HfZr$_2$TiSi$_4$ (#25), 4 GPa / LDA / density of states within about 0.2 eV of the Fermi level 0.400 states/eV per atom
WC-type niobium nitride, under uniaxial strain of +3% in the [1$\bar{1}$00] direction / GGA-PBEsol / density of states within about 0.2 eV of the Fermi level 0.120 states/eV per atom / energy relative to the unstrained cell 14.64 meV/atom / uniaxial stress, positive in tension 14.91 GPa
Cd$_4$As$_2$Se (#187) / rVV10 / density of states within about 0.2 eV of the Fermi level 0.096 states/eV per atom
TaWS4, sheet, +3% biaxial strain in its plane / GGA-PBEsol / density of states within about 0.2 eV of the Fermi level 0.367 states/eV per atom / energy relative to the unstrained cell 28.09 meV/atom / mean in-plane stress, positive in tension 4.637 N/m
WNbS4 (P-6m2), +0.5% biaxial strain in the (0001) plane / PBE+D3(BJ) / density of states within about 0.2 eV of the Fermi level 0.427 states/eV per atom / energy relative to the unstrained cell 0.621 meV/atom / mean in-plane stress, positive in tension 1.339 GPa
PtTe (#166) / SCAN / density of states within about 0.2 eV of the Fermi level 0.448 states/eV per atom / mean Fermi velocity 8.656 10⁵ m/s
IrCuAl$_2$ (#99) / LDA (VWN) / density of states within about 0.2 eV of the Fermi level 0.419 states/eV per atom / mean Fermi velocity 4.175 10⁵ m/s
FeAgSnSb (Pmn21) / r²SCAN / density of states within about 0.2 eV of the Fermi level 0.539 states/eV per atom / spin polarisation near the Fermi level -26.43 % / largest spin moment on one atom 2.742 μB